DFT results

CoH₆K₂O₈P₂ (C2/m, #12), point defect V(H)× (next to 1 O), 38-atom cell; SCAN0 (remark: doubtful); calculated largest energy gap near the Fermi level: 2.935 eV; calculated energy gap between occupied and unoccupied states: 2.935 eV